Calculated properties

* monoclinic O$_{2}$Zr, complex of Ta at the Zr position and a H interstitial defect (Ta$_\text{Zr}$–H$_\text{i}$), charge +1, spin 1/2, about C1 symmetry, nucleus: Zr with 7 O at 2.05 to 2.28 Å, 3.43 Å from the atom with the most spin: PBEsol on HSE06 geometries (remark: hardly checked against measurements for such a metal; this charge is never the stable one; the isotropic part is numerically unsure by about 3 MHz; the isotropic part lacks core polarization) isotropic ⁹¹Zr hyperfine coupling a -4.60 MHz